DFT results

ecandrewsite (zinc metatitanate), Al_Zn
functional: r2SCAN with HSE06 band edges
remark: further charges may be stable
zero-phonon line for hole capture in charge state 0: 4.06 eV
lattice relaxation energy for hole capture by the 0 charge state: 0.78 eV
⟨ħω⟩ (h⁺ capture, initial q = 0): 68 meV
lower bound on the Huang–Rhys factor S for hole capture in charge state 0: 11.5
classical barrier height E_b for nonradiative h⁺ capture at q = 0: 3.45 eV
emission peak energy for radiative hole capture in charge state 0: 3.28 eV

Ta₂Li₈O₉ (#2), Dy_Li, site 2i at 0.29 0.63 0.05, in the growth that favours it most
functional: r2SCAN with HSE06 band edges
remark: further charges may be stable
formation energy with the Fermi level at midgap: -1.04 eV

WYN₃ (#11), N_W, in equilibrium with the phases into which the crystal would decompose
functional: r2SCAN with HSE06 band edges
formation energy with the Fermi level at midgap: 8.28 eV

Ga₂Cu₂TeS₃ (#5), Hᵢ, in the growth that favours it most
functional: r2SCAN with HSE06 band edges
remark: further charges may be stable
charge-state +1 formation energy (E_F at the VB maximum): 0.92 eV
charge-state 0 formation energy (E_F at the VB maximum): 1.93 eV
charge-state -1 formation energy (E_F at the VB maximum): 2.88 eV

(010)-oriented barium magnesium disilicate surface (#15), top layer 2 Ba, then 2 O, from the bulk band edges
functional: HSE06
ionization potential (IP): 4.9 eV

germanium monoxide (#29), Oᵢ
functional: r2SCAN+rVV10 with HSE06 band edges
remark: further charges may be stable
(0/2−) level relative to the valence band maximum: 1.34 eV
(0/2−) level's depth below the conduction band minimum: 1.38 eV

(100)-oriented MnZrGe surface (#62), top layer Zr, then Mn
functional: r2SCAN
m_loc of the uppermost Mn sites: 3.81 μ_B

CuYSe₂ (#12), Mg_Y, in the growth that favours it most
functional: r2SCAN with HSE06 band edges
formation energy with the Fermi level at midgap: 0.19 eV

wurtzite zinc oxide, Ag_Zn-Li_Zn associate
functional: PBE0
remark: Li_Zn probably holds its hole too weakly here
pairing energy ((Ag_Zn-Li_Zn)× from Ag_Zn• + Li_Zn′, > 0 is attractive): 0.59 eV
pairing energy ((Ag_Zn-Li_Zn)′ from Ag_Zn× + Li_Zn′, > 0 is attractive): 0.19 eV
pairing energy ((Ag_Zn-Li_Zn)′′ from Ag_Zn′ + Li_Zn′, > 0 is attractive): -0.43 eV

CaAgP (P-62m), O on P's site, site 2d at 1/3 2/3 0.5, in the growth that favours it most
functional: r2SCAN with HSE06 band edges
charge-state +1 formation energy (E_F at the VB maximum): 3.04 eV
charge-state 0 formation energy (E_F at the VB maximum): 3.18 eV

(0001)-oriented BiIn₂ surface (#194), top layer InBi, then In and, on the other side, top layer In, then InBi
functional: r2SCAN+rVV10
surface energy γ̄ (mean of top and bottom surfaces): 0.51 J/m²
mean tensile surface stress averaged over in-plane directions: 0.5 N/m

(001)-oriented HgCu₂SiSe₄ surface (#121), top layer a half-occupied layer of Cu, then 2 Se
functional: r2SCAN
directionally averaged tensile surface stress: 0.2 N/m

ordered Hf₀.₅Zr₀.₅O₂ (#7), Al_Hf-Sc_Hf associate, an ordered alloy
functional: HSE06
remark: shallow levels aren't counted
minimum stable defect charge q: -2 e

1T'-molybdenum ditelluride, isolated Ga solute atom
functional: r2SCAN+rVV10
remark: it replaces Te
solution energy referenced to the solute chemical potential at saturation: 1.15 eV
volume difference relative to the pure host: 0.8 Å³ per solute atom

bixbyite indium oxide, diffusion of the Sn_In-V_In complex, doubly negative
functional: HSE06
migration barrier for 3D percolation: 2.78 eV
highest saddle-point energy for solute jumps: 2.77 eV

aluminum antimonide (#216), Ti_Al
functional: HSE06
zero-phonon line for hole capture in charge state -1: 1.01 eV
lattice relaxation energy for hole capture by the -1 charge state: 0.09 eV
emission peak energy for radiative hole capture in charge state -1: 0.92 eV
luminescence band width at room temperature for capture of a hole by the defect with charge -1: 0.16 eV